First-principles data

Q: What does r2SCAN+rVV10 give for the 1T-TaSe2/Bi2Se3 monolayer junction?
A: The vacuum level change (sheet-covered minus bare surface) is 0.042 eV.

Task: estimate the r2SCAN+rVV10 result for the Ag(110)/BiOI monolayer junction.
Answer: vacuum level change (sheet-covered minus bare surface) -0.092 eV

Q: What does r2SCAN+rVV10 give for monolayer MoSSe (Se side down) on AuAl2(111)?
A: The vacuum level change (sheet-covered minus bare surface) is 0.787 eV.

Task: estimate the r2SCAN+rVV10 result for monolayer PtS2 on IrTe2.
Answer: vacuum level change (sheet-covered minus bare surface) 0.176 eV

Q: What does r2SCAN+rVV10 give for monolayer MoTe2 on AuAl2(111)?
A: The vacuum level change (sheet-covered minus bare surface) is -0.107 eV.

Task: estimate the r2SCAN+rVV10 result for the TaSe2/BiOBr monolayer junction.
Answer: vacuum level change (sheet-covered minus bare surface) -0.056 eV

Task: estimate the r2SCAN+rVV10 result for the Al(111)/MoSe2 monolayer junction.
Answer: vacuum level change (sheet-covered minus bare surface) 0.165 eV

Task: estimate the r2SCAN+rVV10 result for the Ir(110)/WSSe monolayer (Se side down) junction.
Answer: vacuum level change (sheet-covered minus bare surface) -0.002 eV